## amorphous HfO2 with 6.7 OH/nm², reaction O-H* + LaCp3 → O-La(C5H5)2* + CpH (LaCp3 = tris(cyclopentadienyl)lanthanum), 1.19 nm² cell, gas at 10 Pa
transition-state theory on r2SCAN+rVV10 results
remark: not checked against measurements; one patch of a glass that a learned potential made
Ea,des of the gaseous product at 250 °C (Arrhenius): 0.41 eV
log10 of the pre-exponential of the product desorption step in s⁻¹ at 250 °C: 16.3
log10(k_des/s⁻¹) of the gaseous product at 250 °C: 12.4

## α-cristobalite SiO2(101) with 4.9 Q³ silanols per nm², reaction O-H* + Hf(MeCp)2Me(OMe) → O-Hf(MeCp)2Me* + MeOH (Hf(MeCp)2Me(OMe) = methoxo(methyl)bis(methylcyclopentadienyl)hafnium), 1.63 nm² cell, gas at 10 Pa
transition-state theory on HSE06-D3(BJ)//r2SCAN+rVV10 results
remark: not checked against measurements
Ea,des of the gaseous product at 250 °C (Arrhenius): 0.58 eV
log10(k_des/s⁻¹) of the gaseous product at 250 °C: 10.6

## H-terminated Si0.5Ge0.5(100)-(2×1) (one H per dimer atom), reaction Ge-H* + Ru(EtCp)2 → Ge-Ru(EtCp)* + EtCpH (Ru(EtCp)2 = bis(ethylcyclopentadienyl)ruthenium), 1.22 nm² cell, gas at 10 Pa
transition-state theory on r2SCAN+rVV10 results
remark: not checked against measurements; one random arrangement of the alloy
Ea,des of the gaseous product at 250 °C (Arrhenius): 1.30 eV
log10 of the pre-exponential of the product desorption step in s⁻¹ at 250 °C: 19.6
log10(k_des/s⁻¹) of the gaseous product at 250 °C: 7.1

## F-terminated amorphous Al2O3 (7.2 F nm⁻²), reaction Mo(PhEt)2 → Mo(PhEt)* + PhEt (Mo(PhEt)2 = bis(ethylbenzene)molybdenum), 2.22 nm² cell, gas at 10 Pa
transition-state theory on optB88-vdW//r2SCAN+rVV10 results
remark: not checked against measurements; a structure isn't fully relaxed; one patch of a glass that a learned potential made; the slab has a lower form
Ea,des of the gaseous product at 250 °C (Arrhenius): 0.64 eV
log10(k_des/s⁻¹) of the gaseous product at 250 °C: 11.1

## amorphous Si3N4 with 4.3 NH2 and 4.3 NH per nm², reaction N-H* + HfCl4 → N-HfCl3* + HCl at a full inhibitor layer of pinacolborane (bound by HBpin + H* → BC6H12O2* + H2; 1.7 per nm²), 1.16 nm² cell, gas at 10 Pa
transition-state theory on rev-vdW-DF2//r2SCAN+rVV10 results
remark: not checked against measurements; its edge-sharing tetrahedra may be unusually reactive; one patch of a glass that a learned potential made; the separated products may be too high; the slab has a lower form; with estimated vibrations
Ea,des of the gaseous product at 250 °C (Arrhenius): 0.52 eV
log10(k_des/s⁻¹) of the gaseous product at 250 °C: 10.8

## amorphous WO3 with 4.1 OH per nm² (a model of tungsten's native oxide), reaction C4H10O3P* + H2O → BuPO3H2 + OH* at a full inhibitor layer of butylphosphonic acid (bound by BuPO3H2 + OH* → PC4H10O3* + H2O; 1.4 per nm²), 1.46 nm² cell, gas at 10 Pa
transition-state theory on HSE06-D3(BJ)//r2SCAN+rVV10 results
remark: r2SCAN+rVV10 missed its lab check on layers' densities and losses; one patch of a glass that a learned potential made; with estimated vibrations
Ea,des of the gaseous product at 250 °C (Arrhenius): 1.19 eV
log10(k_des/s⁻¹) of the gaseous product at 250 °C: 7.8

## clean Cu(111) surface, reaction [C4H9S]* + AlEt3 → Et* + [C4H9S]AlEt2 (AlEt3 = triethylaluminium) at a full inhibitor layer of butanethiol (bound by BuSH → C4H9S* + ½ H2; 6.1 per nm²), 1.48 nm² cell, gas at 10 Pa
transition-state theory on r2SCAN+rVV10 results
remark: not checked against measurements; a surface atom is drawn up, over an unknown barrier; with estimated vibrations
Ea,des of the gaseous product at 250 °C (Arrhenius): 0.69 eV
log10 of the pre-exponential of the product desorption step in s⁻¹ at 250 °C: 18.5
log10(k_des/s⁻¹) of the gaseous product at 250 °C: 11.8

## bare TiN(100), reaction C4H10O3P* + H2O → BuPO3H2 + OH* at a full inhibitor layer of butylphosphonic acid (bound by BuPO3H2 → PC4H10O3* + ½ H2; 5.6 per nm²), 1.78 nm² cell, gas at 10 Pa
transition-state theory on r2SCAN+rVV10 results
remark: this method missed its lab check on layers' densities and losses
Ea,des of the gaseous product at 250 °C (Arrhenius): 1.01 eV
log10 of the pre-exponential of the product desorption step in s⁻¹ at 250 °C: 22.2
log10(k_des/s⁻¹) of the gaseous product at 250 °C: 12.4

## w-CoO(0001) with a bridging OH density of 5.7 × 10¹⁴ cm⁻² (Co native oxide model), reaction Ru(tmm)(CO)3 → C7H5O3Ru* + H* (by C-H scission, and then H2O leaves to the gas; Ru(tmm)(CO)3 = tricarbonyl(trimethylenemethane)ruthenium) at a full inhibitor layer of 3-hexyne (bound by hexyne + H* → C6H11*; 2.8 per nm²), 1.40 nm² cell, gas at 10 Pa
transition-state theory on r2SCAN+rVV10 results
remark: not checked against measurements; with estimated vibrations
Ea,des of the gaseous product at 250 °C (Arrhenius): 1.27 eV
log10 of the pre-exponential of the product desorption step in s⁻¹ at 250 °C: 16.8
log10(k_des/s⁻¹) of the gaseous product at 250 °C: 4.5